DFT (PBEsol) run on Ag-Ni-Cu-Al compound AgNi₃Cu₃Al [#160] finished: calculated band gap = 0.0 eV